Computed values

Compound & Case & Functional & Remark & Result \\
\hline
nitrogen substituting for oxygen in amorphous indium zinc oxide with In:Zn = 1:1 & O site, original bond lengths 1.97 Å (Zn) and 2.17, 2.17, 2.22 Å (In) & HISS & a learned potential made the glass; not checked against measurements, and a related check on crystals missed; a single hole may be bound too weakly; one site in one model & correlation energy U including structural relaxation -0.29 eV \\
H-atom loss on electron ionization of gaseous SiH3(NiPr2) (products: SiH2(NiPr2)⁺ + H + 2 e⁻) & - & ωB97M-V//ωB97X-D3(BJ) & not checked against measurements & 0 K thermochemical threshold energy 9.71 eV \\
amorphous Si3N4 with 4.3 NH2 and 4.3 NH per nm² & Mo(CO)6 adsorbed on a full inhibitor layer of butylamine (bound by BuNH2 → C4H11N*; 1.7 per nm²), less one molecule per cell,, 1.16 nm² cell & transition-state theory on ωB97M-V//r2SCAN+rVV10 & not checked against measurements; one patch of a glass that a learned potential made; the slab has a lower form; with estimated vibrations & molecular desorption activation energy from the local Arrhenius slope at 250 °C 0.56 eV; log10 of the first-order rate constant for molecular desorption in s⁻¹ at 150 °C 9.7; log10 of the first-order rate constant for molecular desorption in s⁻¹ at 250 °C 11.0; log10 of the first-order rate constant for molecular desorption in s⁻¹ at 350 °C 11.9 \\
zinc blende AlN doped with Hf on 18.8% of cation sites, charge-compensated by cation vacancies on 6.25% of cation sites & zero stress, one Al36Hf9N48 special quasirandom structure (SQS) & r2SCAN+rVV10 & the same calculation in HSE06 missed its lab check & computed VBM–CBM gap (counting any defect levels) 2.02 eV \\